First-principles data

Crystal	Symmetry	Method	G$_{VRH}$ [GPa]	Modulus of elasticity (Hill average) [GPa]	Single-crystal elastic constant C11 [GPa]	Single-crystal elastic constant C12 [GPa]	Single-crystal elastic constant C13 [GPa]	Single-crystal elastic constant C33 [GPa]
In$_4$P$_2$BiSb	P3m1	DFT-HSE06	23.16	60.22	81.95	38.84	26.69	103.2